DFT-HSE06 run on NbVSi (Pnma) (remark: doubtful: it includes the strain energy of another functional's geometry) finished: E_form = -0.81 eV per atom
DFT-HSE06 run on Cs2SnZn2Te4 (C2/m) finished: volume per atom = 36.6 Å³/atom
HSE03 run on Y5P4S, (100)-oriented slab, ~9 Å thick ({310} of the parent cubic lattice), outermost Y replaced by Sc finished: E_vac − E_F = 3.68 eV
HISS run on WSnS2Te2 (P1) finished: electronic density of states near the Fermi level (within about 0.4 eV) = 0.166 states/eV per atom
DFT-PBEsol run on Mn4Al3GaGe4 (I4mm) finished: volume per atom = 14.4 Å³/atom
DFT-HSE06 run on (010) ordered GeS0.5Te0.5 surface (P21/m), 6.0 Å thick layer finished: electron affinity = 3.93 eV
SevenNet-l3i5 (machine-learned potential) run on (11-20) Sc4InGaN2 surface (P-6m2), 4.8 Å thick layer finished: surface energy = 1.08 J/m^2
DFT-r2SCAN run on Sn2ZnO3 (Pmn21) finished: hole effective mass (harmonic mean over directions) = 0.578 m0, median energy of optical excitations = 4.143 eV
DFT (LDA) run on SnPS3 (R-3), sheet, 1 layer finished: valence band maximum below the vacuum level = 6.00 eV
DFT-PBEsol run on Nb2TiVS5O3 (Cm) finished: total magnetic moment per atom = 0.17 μB/atom
DFT-PBEsol run on 15R-ZnS (R3m), (11-20) surface, 7.6 Å film finished: valence band maximum below the vacuum level = 6.14 eV [observed: ZnS (phase not stated): ionisation energy = 7.5 eV]
DD-r2SCANH run on Sr2TeBr2 (P-3m1), Se-on-Br substitution (SeBr), substitution level 1/12 finished: calculated maximum bandgap in the neighbourhood of the Fermi energy = 2.531 eV, calculated E_LUMO − E_HOMO = 1.808 eV, net spin magnetization integrated over the cell = 1 μ_B, maximum site-projected spin moment = 0.473 μ_B
MACE-MPA-0 (machine-learned potential) run on ScSnO2 (R-3m) finished: bulk elastic modulus = 106 GPa
DFT-PBEsol run on (001) Ta5Nb6Pd surface (Immm), 6.9 Å thick layer finished: E_vac − E_F = 4.72 eV
DFT (LDA) run on In4GaAsSb4 (R3m), neutral As antisite on the In site (AsIn) (site 1 of 4), 30-site supercell, all Δμ = 0 relative to the elemental phases (remark: doubtful: it includes the strain energy of another functional's geometry) finished: E_f = 1.35 eV
DFT-r2SCAN run on Ag2CdSnS2Se2 (C2) finished: a-axis lattice constant = 13.50 angstrom, b lattice parameter = 5.853 angstrom, lattice constant c = 5.877 angstrom